Q: What does r2SCAN give for substitutional As on Si site 7 (5 Ti and 3 Si neighbors) in the film of the amorphous Ti₀.₅₀Si₀.₅₀/Si contact (sample 11)?
A: The dopant-induced volume change is 0.918 Å3, the energy retained once the dopant has been removed is 0.00032 eV and the absolute residual volume change after dopant removal is 0.077 Å3.

Q: What does PET-MAD (a learned potential) give for a (11-21) grain boundary in Ru with its tight atom taken out, in a 2-fold cell?
A: The per-defect segregation energy is 0.0342 eV, the boundary energy γ is 1.56 J/m2 and the GB excess volume is 0.277 Å.

Task: estimate the r2SCAN (VASP, relaxed) result for Sb for Si in plane 2 (site 1, with 2 Ge and 2 Si as neighbours) at a contact of amorphous Ti0.50(Si,Ge)0.50 on Si0.5Ge0.5, wide sample 7.
Answer: segregation energy relative to the bulk -1.65 eV, change in electron barrier height (ΔΦ_B,n) -0.0829 eV and dopant-induced volume change 3.73 Å3

Task: estimate the PET-MAD (a learned potential, unrelaxed) result for S_Ge at the a-Ti₀.₅₀(Si,Ge)0.50/Si₀.₅Ge₀.₅ contact (plane 2, site 4, 2 Ge + 2 Si neighbours, wide sample 7).
Answer: segregation energy relative to the bulk -0.522 eV